DFT results

Within harmonic transition-state theory on rev-vdW-DF2, the reaction Rh(cyclo[CH2CH2CHCHCH2CHCHCH])(Cp)* → Rh(Cp)* + cyclo[CH2CH2CHCHCH2CHCHCH]* on Rh(211) (remark: this method missed its lab check on barriers; an adsorbate's ring lies on the surface, and has nearly left its metal) is found to have a log10(k$_{1}$/s⁻¹), forward step, T = 200 °C of 11.4, a log10(k$_{1}$/s⁻¹), forward step, T = 300 °C of 11.7, a log10(k$_{1}$/s⁻¹), forward step, T = 400 °C of 12.0 and a log10 k$_{b}$ (s⁻¹ per site, unit coverages) at 300 °C of 5.0.
the decomposition of adsorbed cyclo[CH(SiI)CHCHCHCH] into the adsorbates cyclo[CH(Si)CHCHCHCH] and I on ScSi(010) terminated by Sc and Si (unit cell with c < a < b) was studied in harmonic transition-state theory on optB88-vdW//rev-vdW-DF2 (remark: the same calculation in rev-vdW-DF2 missed its lab check on barriers), where its log10(k$_{1}$/s⁻¹), forward step, T = 200 °C equals 11.6, its log10(k$_{1}$/s⁻¹), forward step, T = 300 °C equals 11.7, its log10(k$_{1}$/s⁻¹), forward step, T = 400 °C equals 11.8 and its log10 k$_{b}$ (s⁻¹ per site, unit coverages) at 300 °C equals -3.1.